CoF4Pb [C2/m, #12] by r²SCAN -> cell volume per atom 14.8 Å³ per atom
Ge2RuTi2 [P4/mbm, #127] by HSE06 -> cell volume per atom 15.3 Å³ per atom
LaTiNi [Pnma] by r²SCAN -> cell volume per atom 20.6 Å³ per atom
CoNiTa4 [Cmme, #67] by PBEsol -> cell volume per atom 15.1 Å³ per atom
Au6PdTi [C2/m, #12], uniaxial [100] strain of +1% by EAM (force field) -> cell volume per atom 17.0 Å³ per atom
Al3As4In2Sb [Imm2, #44] by PET-OMat-S (machine-learned potential) -> cell volume per atom 27.1 Å³ per atom
Al3Ga2N4P2Sc [Cm, #8] by HSE06 -> cell volume per atom 14.3 Å³ per atom
AlNi4W [F-43m, #216] by HSE06 (remark: doubtful) -> cell volume per atom 11.9 Å³ per atom